DFT results

compound, theory, remark, result
reaction Ru(EtCp)* → Ru* + (EtCp)* on Ru(10-11), RPBE//rev-vdW-DF2, "an earlier saddle may be higher; only an estimate, as no saddle converged", "E_TS − E_IS, with the adsorbed reactant as initial state 1.39 eV"
the reaction SiH2F2* → SiH2F* + F* on Mo(111), optB88-vdW//rev-vdW-DF2, the same calculation in rev-vdW-DF2 missed its lab check; it probably has a faster way to split, "E_TS − E_IS, with the adsorbed reactant as initial state 0.14 eV; E_a,app (from the gas-phase reactant) -1.26 eV"